Computed values

Within transition-state theory with Eckart tunneling on CCSD(T)//ωB97X-D3(BJ), ScCl3 + N2H4 → Sc(NH2NH)Cl2 + HCl (gas-phase protonolysis) (remark: the same calculation in ωB97M-V missed its lab check on rates; overstated, as the saddle lies below the reactants; the pair may be trapped as a complex; its basis overbinds saddles with such heavy atoms, so the barrier is probably too low) is found to have a log₁₀ of the second-order rate constant (cm³ molecule⁻¹ s⁻¹) in the infinite-pressure limit at 100 °C of -12.0, a log₁₀ of the second-order rate constant (cm³ molecule⁻¹ s⁻¹) in the infinite-pressure limit at 200 °C of -11.7, a log₁₀ of the second-order rate constant (cm³ molecule⁻¹ s⁻¹) in the infinite-pressure limit at 300 °C of -11.8 and a log₁₀ of the second-order rate constant (cm³ molecule⁻¹ s⁻¹) in the infinite-pressure limit at 400 °C of -11.9.
the gas-phase reaction Al(CH3)3 + SiF(OSiH3)3 → Al(CH3)2F + Si(CH3)(OSiH3)3 (second reactant: a molecular model of a fluoride; surface modeled: silica) was studied in transition-state theory with Eckart tunneling on r²SCAN-D4//ωB97X-D3(BJ) (remark: not checked against measurements), where its log₁₀ of the second-order rate constant (cm³ molecule⁻¹ s⁻¹) in the infinite-pressure limit at 100 °C equals -22.0, its log₁₀ of the second-order rate constant (cm³ molecule⁻¹ s⁻¹) in the infinite-pressure limit at 200 °C equals -20.7, its log₁₀ of the second-order rate constant (cm³ molecule⁻¹ s⁻¹) in the infinite-pressure limit at 300 °C equals -19.8 and its log₁₀ of the second-order rate constant (cm³ molecule⁻¹ s⁻¹) in the infinite-pressure limit at 400 °C equals -19.2.
the gas-phase reaction Ru(chd)(CO)2 + C6H5OH → RuH(OC6H5)(chd)(CO)2 (second reactant: a molecular model of a phenolic hydroxyl; surface modeled: an oxidised carbon mask, or a resist; chd: 1,3-cyclohexadiene) was studied in transition-state theory with Eckart tunneling on PBE0-D3(BJ)//ωB97X-D3(BJ) (remark: not checked against measurements), where its log₁₀ of the second-order rate constant (cm³ molecule⁻¹ s⁻¹) in the infinite-pressure limit at 100 °C equals -27.2, its log₁₀ of the second-order rate constant (cm³ molecule⁻¹ s⁻¹) in the infinite-pressure limit at 200 °C equals -24.9, its log₁₀ of the second-order rate constant (cm³ molecule⁻¹ s⁻¹) in the infinite-pressure limit at 300 °C equals -23.4 and its log₁₀ of the second-order rate constant (cm³ molecule⁻¹ s⁻¹) in the infinite-pressure limit at 400 °C equals -22.4.
the gas-phase conversion of HfF4 to Hf(SiHCl2)F3 via silylation by SiH2Cl2 with release of HF was studied in transition-state theory with Eckart tunneling on PBE0-D3(BJ)//ωB97X-D3(BJ) (remark: not checked against measurements), where its log₁₀ of the second-order rate constant (cm³ molecule⁻¹ s⁻¹) in the infinite-pressure limit at 100 °C equals -40.4, its log₁₀ of the second-order rate constant (cm³ molecule⁻¹ s⁻¹) in the infinite-pressure limit at 200 °C equals -34.8, its log₁₀ of the second-order rate constant (cm³ molecule⁻¹ s⁻¹) in the infinite-pressure limit at 300 °C equals -31.1 and its log₁₀ of the second-order rate constant (cm³ molecule⁻¹ s⁻¹) in the infinite-pressure limit at 400 °C equals -28.5.
the addition channel of the gas-phase MoO2F2 + BCl3 reaction leading to MoO(BCl2O)ClF2 was studied in transition-state theory with Eckart tunneling on PBE0-D3(BJ)//ωB97X-D3(BJ) (remark: not checked against measurements; a lower saddle may exist; may be far slower at low pressure), where its log₁₀ of the second-order rate constant (cm³ molecule⁻¹ s⁻¹) in the infinite-pressure limit at 100 °C equals -16.7, its log₁₀ of the second-order rate constant (cm³ molecule⁻¹ s⁻¹) in the infinite-pressure limit at 200 °C equals -16.2, its log₁₀ of the second-order rate constant (cm³ molecule⁻¹ s⁻¹) in the infinite-pressure limit at 300 °C equals -15.9 and its log₁₀ of the second-order rate constant (cm³ molecule⁻¹ s⁻¹) in the infinite-pressure limit at 400 °C equals -15.6.
Within transition-state theory with Eckart tunneling on r²SCAN-D4//ωB97X-D3(BJ), the gas-phase reaction Ru(EtCp)(dmpd) + Si(NH2)4 → Ru(NHSi(NH2)3)(dmpd) + EtCpH (second reactant: a molecular model of an amino group; surface modeled: silicon nitride; EtCpH: 1-ethylcyclopentadiene, dmpd: 2,4-dimethylpentadienyl) (remark: not checked against measurements; another of the model's groups binds in the highest saddle, which may lie too low) is found to have a log₁₀ of the second-order rate constant (cm³ molecule⁻¹ s⁻¹) in the infinite-pressure limit at 100 °C of -35.0, a log₁₀ of the second-order rate constant (cm³ molecule⁻¹ s⁻¹) in the infinite-pressure limit at 200 °C of -31.1, a log₁₀ of the second-order rate constant (cm³ molecule⁻¹ s⁻¹) in the infinite-pressure limit at 300 °C of -28.5 and a log₁₀ of the second-order rate constant (cm³ molecule⁻¹ s⁻¹) in the infinite-pressure limit at 400 °C of -26.7.
the gas-phase ligand exchange Al(CH3CH(CH3)O)(CH3)2 + SiH3N(CH3)2 → Al(CH3CH(CH3)O)(N(CH3)2)(CH3) + SiH3CH3 was studied in transition-state theory with Eckart tunneling on PBE0-D3(BJ)//ωB97X-D3(BJ) (remark: not checked against measurements), where its log₁₀ of the second-order rate constant (cm³ molecule⁻¹ s⁻¹) in the infinite-pressure limit at 100 °C equals -19.0, its log₁₀ of the second-order rate constant (cm³ molecule⁻¹ s⁻¹) in the infinite-pressure limit at 200 °C equals -18.7, its log₁₀ of the second-order rate constant (cm³ molecule⁻¹ s⁻¹) in the infinite-pressure limit at 300 °C equals -18.5 and its log₁₀ of the second-order rate constant (cm³ molecule⁻¹ s⁻¹) in the infinite-pressure limit at 400 °C equals -18.3.
the gas-phase abstraction Ru(dmpd)2 + OH → Ru(CH3C(CH2)CHC(CH2)CH2)(dmpd) + H2O (dmpd: 2,4-dimethylpentadienyl) was studied in transition-state theory with Eckart tunneling on ωB97M-V//ωB97X-D3(BJ) (remark: not checked against measurements; overstated, as the saddle lies below the reactants), where its log₁₀ of the second-order rate constant (cm³ molecule⁻¹ s⁻¹) in the infinite-pressure limit at 100 °C equals -10.2, its log₁₀ of the second-order rate constant (cm³ molecule⁻¹ s⁻¹) in the infinite-pressure limit at 200 °C equals -10.7, its log₁₀ of the second-order rate constant (cm³ molecule⁻¹ s⁻¹) in the infinite-pressure limit at 300 °C equals -11.0 and its log₁₀ of the second-order rate constant (cm³ molecule⁻¹ s⁻¹) in the infinite-pressure limit at 400 °C equals -11.2.
the gas-phase oxidative addition MoCp2 + CH3OH → MoH(CH3O)Cp2 was studied in transition-state theory with Eckart tunneling on PBE0-D3(BJ)//ωB97X-D3(BJ) (remark: the same calculation in ωB97M-V missed its lab check on rates; needs a change of spin, so may be far slower; may be far slower at low pressure), where its log10 of the HPL rate coefficient (cm³ molecule⁻¹ s⁻¹) on the singlet PES at 100 °C equals -22.3, its log10 of the HPL rate coefficient (cm³ molecule⁻¹ s⁻¹) on the singlet PES at 200 °C equals -20.9, its log10 of the HPL rate coefficient (cm³ molecule⁻¹ s⁻¹) on the singlet PES at 300 °C equals -19.9 and its log10 of the HPL rate coefficient (cm³ molecule⁻¹ s⁻¹) on the singlet PES at 400 °C equals -19.1.
Within transition-state theory with Eckart tunneling on r²SCAN-D4//ωB97X-D3(BJ), the gas-phase reaction HfI4 + Si(OCH3)(OSiH3)3 → Hf(CH3O)I3 + SiI(OSiH3)3 (second reactant: a molecular model of a methoxy group; surface modeled: silica) (remark: not checked against measurements; another of the model's groups binds in the highest saddle, which may lie too low; overstated, as the saddle lies below the reactants) is found to have a log₁₀ of the second-order rate constant (cm³ molecule⁻¹ s⁻¹) in the infinite-pressure limit at 100 °C of -22.1, a log₁₀ of the second-order rate constant (cm³ molecule⁻¹ s⁻¹) in the infinite-pressure limit at 200 °C of -21.1, a log₁₀ of the second-order rate constant (cm³ molecule⁻¹ s⁻¹) in the infinite-pressure limit at 300 °C of -20.5 and a log₁₀ of the second-order rate constant (cm³ molecule⁻¹ s⁻¹) in the infinite-pressure limit at 400 °C of -19.9.
the vapor-phase ligand metathesis of SiH2I2 with Zn(C2H5)2 giving SiH2ICH2CH3 and Zn(C2H5)I was studied in transition-state theory with Eckart tunneling on ωB97M-V//ωB97X-D3(BJ) (remark: not checked against measurements), where its log₁₀ of the second-order rate constant (cm³ molecule⁻¹ s⁻¹) in the infinite-pressure limit at 100 °C equals -25.3, its log₁₀ of the second-order rate constant (cm³ molecule⁻¹ s⁻¹) in the infinite-pressure limit at 200 °C equals -23.4, its log₁₀ of the second-order rate constant (cm³ molecule⁻¹ s⁻¹) in the infinite-pressure limit at 300 °C equals -22.0 and its log₁₀ of the second-order rate constant (cm³ molecule⁻¹ s⁻¹) in the infinite-pressure limit at 400 °C equals -21.1.
the gas-phase conversion of MoO2Cl2 to MoO2(SiH3)Cl via silylation by SiH4 with release of HCl was studied in transition-state theory with Eckart tunneling on PW6B95-D3(BJ)//ωB97X-D3(BJ) (remark: not checked against measurements), where its log₁₀ of the second-order rate constant (cm³ molecule⁻¹ s⁻¹) in the infinite-pressure limit at 100 °C equals -35.4, its log₁₀ of the second-order rate constant (cm³ molecule⁻¹ s⁻¹) in the infinite-pressure limit at 200 °C equals -30.6, its log₁₀ of the second-order rate constant (cm³ molecule⁻¹ s⁻¹) in the infinite-pressure limit at 300 °C equals -27.4 and its log₁₀ of the second-order rate constant (cm³ molecule⁻¹ s⁻¹) in the infinite-pressure limit at 400 °C equals -25.1.
Within transition-state theory with Eckart tunneling on ωB97M-V//ωB97X-D3(BJ), the vapor-phase ligand metathesis of NbF5 with SiCl4 giving NbClF4 and SiCl3F (remark: not checked against measurements) is found to have a log₁₀ of the second-order rate constant (cm³ molecule⁻¹ s⁻¹) in the infinite-pressure limit at 100 °C of -23.0, a log₁₀ of the second-order rate constant (cm³ molecule⁻¹ s⁻¹) in the infinite-pressure limit at 200 °C of -21.2, a log₁₀ of the second-order rate constant (cm³ molecule⁻¹ s⁻¹) in the infinite-pressure limit at 300 °C of -20.0 and a log₁₀ of the second-order rate constant (cm³ molecule⁻¹ s⁻¹) in the infinite-pressure limit at 400 °C of -19.1.
Within transition-state theory with Eckart tunneling on CCSD(T)//ωB97X-D3(BJ), the gas-phase silylation Cu(Me-amd) + SiH4 → Cu(SiH3) + HMe-amd (HMe-amd: N,N'-dimethylacetamidine, Me-amd: N,N'-dimethylacetamidinate) (remark: not checked against measurements; overstated, as the saddle lies below the reactants; the pair may be trapped as a complex; its basis overbinds saddles with such heavy atoms, so the barrier is probably too low) is found to have a log₁₀ of the second-order rate constant (cm³ molecule⁻¹ s⁻¹) in the infinite-pressure limit at 100 °C of -11.7, a log₁₀ of the second-order rate constant (cm³ molecule⁻¹ s⁻¹) in the infinite-pressure limit at 200 °C of -12.1, a log₁₀ of the second-order rate constant (cm³ molecule⁻¹ s⁻¹) in the infinite-pressure limit at 300 °C of -12.3 and a log₁₀ of the second-order rate constant (cm³ molecule⁻¹ s⁻¹) in the infinite-pressure limit at 400 °C of -12.4.
the gas-phase reaction Hf(CH3O)(MeCp)2(CH3) + Si(OH)(NH2)3 → Hf(OSi(NH2)3)(MeCp)2(CH3) + CH3OH (second reactant: a molecular model of a silanol on nitride; surface modeled: silicon nitride) was studied in transition-state theory with Eckart tunneling on r²SCAN-D4//ωB97X-D3(BJ) (remark: not checked against measurements; overstated, as the saddle lies below the reactants), where its log₁₀ of the second-order rate constant (cm³ molecule⁻¹ s⁻¹) in the infinite-pressure limit at 100 °C equals -16.0, its log₁₀ of the second-order rate constant (cm³ molecule⁻¹ s⁻¹) in the infinite-pressure limit at 200 °C equals -16.3, its log₁₀ of the second-order rate constant (cm³ molecule⁻¹ s⁻¹) in the infinite-pressure limit at 300 °C equals -16.5 and its log₁₀ of the second-order rate constant (cm³ molecule⁻¹ s⁻¹) in the infinite-pressure limit at 400 °C equals -16.7.
Within transition-state theory with Eckart tunneling on PW6B95-D3(BJ)//ωB97X-D3(BJ), the gas-phase reaction Si(CH3)2(N(CH3)2)2 + Si(OH)(CH3)(OSiH3)2 → Si(CH3)(OSiH3)2(OSi(CH3)2(N(CH3)2)) + HN(CH3)2 (second reactant: a molecular model of a silanol beside a methyl; surface modeled: a low-k organosilicate) (remark: not checked against measurements; part of the path wasn't followed, so the barrier may be higher) is found to have a log₁₀ of the second-order rate constant (cm³ molecule⁻¹ s⁻¹) in the infinite-pressure limit at 100 °C of -22.0, a log₁₀ of the second-order rate constant (cm³ molecule⁻¹ s⁻¹) in the infinite-pressure limit at 200 °C of -21.1, a log₁₀ of the second-order rate constant (cm³ molecule⁻¹ s⁻¹) in the infinite-pressure limit at 300 °C of -20.6 and a log₁₀ of the second-order rate constant (cm³ molecule⁻¹ s⁻¹) in the infinite-pressure limit at 400 °C of -20.1.